Calculated properties

crystal	space group	functional	remark	formation energy [eV atom⁻¹]
Sc2TiRh3	Cmmm	rMS-RPBEl	doubtful: it includes the strain energy of another functional's geometry	-0.92
Mg3HfZr2Ir3Al3	Imm2	PET-OMAD-S (machine-learned potential)	-	-0.58
BaRuAs2	R-3m	r2SCAN meta-GGA	-	-0.65
Mg2AgZnHg2	C2/m	PBEsol+D3	doubtful: it includes the strain energy of another functional's geometry	-0.14
TaSi	Pnma	rev-vdW-DF2	doubtful: it includes the strain energy of another functional's geometry	-0.33
B8P5Sb3	Pm	DFT-LDA	doubtful: it includes the strain energy of another functional's geometry	-0.03
Zn2Hg2Se3Te	P3m1	r2SCAN meta-GGA	-	-0.46
Ni5PtCu4Ga2	C2/m	BEEF-vdW	-	-0.18
Zn3SiGe2P6	C2	HSE06 hybrid DFT	-	-0.27
BaInAlGe2	P3m1	r2SCAN meta-GGA	-	-0.43
TiPd4	I4/m	r2SCAN meta-GGA	-	-0.49
KGaSi	P-6m2	RPA@r²SCAN	-	-0.14
Hf2ZrNbN4	Pmmm	r2SCAN meta-GGA	-	-1.71
Hf2CuNi	Amm2	r2SCAN meta-GGA	-	-0.30
TiMo2SiC4	P3m1	HSE06 hybrid DFT	-	0.11
YInSi2O7	C2	r2SCAN meta-GGA	-	-3.01
HfMoB4	P6/mmm	PET-OMAD-S (machine-learned potential)	-	-0.69
Sc8Se7S5	C2	BLYP	doubtful: it includes the strain energy of another functional's geometry	-1.95
Ba2CoAl	R3m	r²SCAN+rVV10	-	0.12
TlPbBr3	R3c	DFT-LDA	-	-1.05
Mg3HgS3Te	Pmm2	DFT (PBEsol)	-	-1.00
Zr2Sn	P6_3/mmc	r2SCAN meta-GGA	-	-0.54
Ta5Pt3	Cmmm	DFT-LDA	doubtful: it includes the strain energy of another functional's geometry	-0.46
CdZnS2	I-42d	rev-vdW-DF2	-	-0.79
Ag2GaAlS4	I-4	revTPSS	doubtful: it includes the strain energy of another functional's geometry	-0.57
CuHg2InTe4	I-42m	DFT (PBEsol)	-	-0.18
AgCuZnSnSe4	I-4	HSE06 hybrid DFT	-	-0.49
YLiSTe	R-3m	DFT-LDA	-	-1.64
Sn4Ge7Si	P3m1	MS2	doubtful: it includes the strain energy of another functional's geometry	0.11
Al2Sn4O11	P-1	SCAN+rVV10	-	-2.25
HfZr3Ag8	Immm	r2SCAN meta-GGA	-	-0.03
MgBe2Se2S	Cc	DFT (PBEsol)	-	-0.99